Computed values

We ran r2SCAN+D3(BJ) on a neutral V_Hf center (site 2 of 2) in orthorhombic Hf₃ZrRu₄ (#47) (32-atom cell, from the pure elements) and found that its formation energy is 4.35 eV.
When trigonal TiCr₂O₆ (#162) is calculated with PBEsol+DMFT, the largest lasting magnetic moment of any d shell in the paramagnetic regime is 1.863 μ_B, the largest unscreened (instantaneous) d-shell local moment is 2.335 μ_B and the QP mass enhancement is 3.813.
We ran TM on orthorhombic La₃RhAu (#63) and found that its near-Fermi-level density of states (DOS, window half-width ≈ 0.2 eV) is 0.954 states/eV per atom.
When rhombohedral Co₂PdNi₅ (#160) is calculated with PET-OMat-S (machine-learned potential), the lowest zone-centre optic mode frequency (negative when imaginary) is 54.00 cm⁻¹.
We ran PBEsol+SOC on a (0001) surface slab of CoPd (about 8 Å thick ({111} on the underlying cubic axes), with Ru for the outermost Pd) and found that its near-Fermi-level density of states (DOS, window half-width ≈ 0.2 eV) is 1.754 states/eV per atom, its maximum local spin moment is 1.578 μ_B and its magnitude of the largest atomic orbital magnetic moment is 0.082 μ_B.
When the (100) surface of Sn4GeTe5 (I4) (14.7 Å film) is calculated with HSE06 hybrid DFT, the surface formation energy is 0.20 J/m².
We ran HISS on the (11-20) rhombohedral Cd₃Zn₂Se₂Te₃ surface (#160) (6.5 Å film) and found that its ionisation energy is 6.15 eV.
We ran DFT-LDA on a neutral In vacancy in Sc2InN3 (Pmmm) (24-atom cell) (remark: doubtful: the moment doesn't fit the electron count, so bands are partly filled on this k-mesh) and found that its theoretical largest energy gap near the Fermi level is 0.650 eV and its theoretical energy separation between the highest filled and lowest empty states is 0.000 eV.